We ran DFT (PBEsol) on SrSnHgO2Cl2 [Cm] and found that its lowest optical-branch frequency at the BZ center (negative for an imaginary mode) is 60.99 1/cm, its average electronic part of the relative permittivity is 4.701 and its directionally averaged long-wavelength refractive index is 2.168.